Computed values

MnCoCuNi in Pmmm by BEEF-vdW (remark: doubtful) → enthalpy of mixing ΔH_mix from the P4/mmm end members MnCo2Ni and MnCu2Ni 25.38 meV atom⁻¹